First-principles data

- ordered Mg0.5Cd0.5Te (I-42d, tetragonal): hybrid DFT (HSE06) single-crystal elastic constant C33 50.11 GPa, single-crystal elastic constant C44 19.44 GPa, Poisson's ratio (Voigt–Reuss–Hill average) 0.336, isotropic aggregate VP 3.475 km/s, aggregate shear-wave velocity VS 1.726 km/s, elastic-constant Debye temperature TD 177.1 K
- CaLa2Cu2O6 (I4/mmm, tetragonal): DFT-PBEsol single-crystal elastic constant C33 228.3 GPa, single-crystal elastic constant C44 50.69 GPa, Poisson's ratio (Voigt–Reuss–Hill average) 0.295, isotropic aggregate VP 6.050 km/s, aggregate shear-wave velocity VS 3.261 km/s, elastic-constant Debye temperature TD 467.0 K
- SnPtS2Te2 (P3m1, trigonal): HSE06+D3(BJ) single-crystal elastic constant C33 34.71 GPa, single-crystal elastic constant C44 20.37 GPa, Poisson's ratio (Voigt–Reuss–Hill average) 0.337
- Pt4Cu (I4/m, tetragonal): DFT-PBEsol single-crystal elastic constant C33 319.8 GPa, single-crystal elastic constant C44 97.75 GPa, Poisson's ratio (Voigt–Reuss–Hill average) 0.376, isotropic aggregate VP 4.295 km/s, aggregate shear-wave velocity VS 1.915 km/s, elastic-constant Debye temperature TD 264.4 K
- PdRhSe3 (R-3, rhombohedral): DFT-PBEsol single-crystal elastic constant C33 121.3 GPa, single-crystal elastic constant C44 26.28 GPa, Poisson's ratio (Voigt–Reuss–Hill average) 0.395, isotropic aggregate VP 4.465 km/s, aggregate shear-wave velocity VS 1.858 km/s, elastic-constant Debye temperature TD 233.6 K
- LaRu2SiAs (I4mm, tetragonal): DFT-PBEsol single-crystal elastic constant C33 185.0 GPa, single-crystal elastic constant C44 84.65 GPa, Poisson's ratio (Voigt–Reuss–Hill average) 0.248, isotropic aggregate VP 5.514 km/s, aggregate shear-wave velocity VS 3.191 km/s, elastic-constant Debye temperature TD 404.7 K
- MgLaPd2Ge2 (P-3m1, trigonal): DFT-PBEsol single-crystal elastic constant C33 138.9 GPa, single-crystal elastic constant C44 45.16 GPa, Poisson's ratio (Voigt–Reuss–Hill average) 0.316, isotropic aggregate VP 4.570 km/s, aggregate shear-wave velocity VS 2.370 km/s, elastic-constant Debye temperature TD 296.3 K
- TaCoNiSi3 (R3m, rhombohedral): DFT-PBEsol single-crystal elastic constant C33 333.6 GPa, single-crystal elastic constant C44 75.33 GPa, Poisson's ratio (Voigt–Reuss–Hill average) 0.298, isotropic aggregate VP 6.324 km/s, aggregate shear-wave velocity VS 3.394 km/s, elastic-constant Debye temperature TD 470.3 K
- YAuSi (P-62m, hexagonal): DFT-PBEsol single-crystal elastic constant C33 186.7 GPa, single-crystal elastic constant C44 72.76 GPa, Poisson's ratio (Voigt–Reuss–Hill average) 0.283, isotropic aggregate VP 4.599 km/s, aggregate shear-wave velocity VS 2.531 km/s, elastic-constant Debye temperature TD 314.8 K
- Sc4As3Te (P6_3/mmc, hexagonal): hybrid DFT (HSE06) single-crystal elastic constant C33 143.9 GPa, single-crystal elastic constant C44 69.73 GPa, Poisson's ratio (Voigt–Reuss–Hill average) 0.229
- RbAlPH (P6_3mc, hexagonal): DFT-PBEsol single-crystal elastic constant C33 56.78 GPa, single-crystal elastic constant C44 25.51 GPa, Poisson's ratio (Voigt–Reuss–Hill average) 0.237, isotropic aggregate VP 5.180 km/s, aggregate shear-wave velocity VS 3.042 km/s, elastic-constant Debye temperature TD 362.1 K
- Sr2RhAuC (P4/mmm): DFT (r2SCAN) single-crystal elastic constant C33 305.2 GPa, single-crystal elastic constant C44 15.06 GPa, Poisson's ratio (Voigt–Reuss–Hill average) 0.290, isotropic aggregate VP 4.014 km/s, aggregate shear-wave velocity VS 2.183 km/s, elastic-constant Debye temperature TD 254.8 K
- Mg3RhAg2 (P-3m1, trigonal): DFT-PBEsol single-crystal elastic constant C33 163.7 GPa, single-crystal elastic constant C44 33.28 GPa, Poisson's ratio (Voigt–Reuss–Hill average) 0.311, isotropic aggregate VP 4.612 km/s, aggregate shear-wave velocity VS 2.415 km/s, elastic-constant Debye temperature TD 316.0 K
- Mg3PtAl3Ge2 (P-62m): DFT-PBEsol single-crystal elastic constant C33 136.4 GPa, single-crystal elastic constant C44 43.46 GPa, Poisson's ratio (Voigt–Reuss–Hill average) 0.277, isotropic aggregate VP 5.269 km/s, aggregate shear-wave velocity VS 2.925 km/s, elastic-constant Debye temperature TD 373.8 K
- MgY8S4 (I4/m, tetragonal): DFT-PBEsol single-crystal elastic constant C33 120.1 GPa, single-crystal elastic constant C44 43.23 GPa, Poisson's ratio (Voigt–Reuss–Hill average) 0.266, isotropic aggregate VP 4.911 km/s, aggregate shear-wave velocity VS 2.772 km/s, elastic-constant Debye temperature TD 314.3 K
- V2Pd3 (I4/mmm, tetragonal): DFT-PBEsol single-crystal elastic constant C33 323.8 GPa, single-crystal elastic constant C44 119.3 GPa, Poisson's ratio (Voigt–Reuss–Hill average) 0.310, isotropic aggregate VP 5.798 km/s, aggregate shear-wave velocity VS 3.045 km/s, elastic-constant Debye temperature TD 422.8 K